First-principles data

Calculations on Sr2TaO3N in Immm with DFT (r2SCAN) yield a net spin moment of 0.00 μB per atom.